Calculated properties

* CdHg3Se4 in I-42m, #121: r2SCAN meta-GGA cell parameter a 6.219 angstrom, cell parameter along the c axis 12.18 angstrom
* Sc4RuIr3 in I4/mmm, #139, Sc-site Nb, 1 of 16 replaced: N12 DOS within ~0.4 eV of EF 0.285 states/eV per atom
* Ca2MgAg3Al4 in P-4m2, #115, neutral Ag-site vacancy (5-fold site), 30-site supercell: mBEEF DOS within ~0.4 eV of EF 0.501 states/eV per atom
* B8 AlAs, As-site N, 1 of 24 replaced: HSEsol DOS within ~0.4 eV of EF 0.154 states/eV per atom
* Au3Ag4Sn2 in C2/m, #12: DFT-LDA (remark: doubtful: it includes the strain energy of another functional's geometry) E_f 0.0 eV/atom
* Sr2Pd4Zn3Al in P-4m2, #115, neutral Zn-site vacancy (5-fold site), 30-atom simulation cell, with respect to the elemental phases: r2SCAN meta-GGA E_form 1.3 eV
* VPdTe4, free-standing 2D crystal: HISS highest spin moment of any atom 1.655 μ_B
* Zn6Se5Te in P31m, (10-10) surface, 12.1 Å film: r2SCAN meta-GGA surface energy σ 0.4 J m⁻²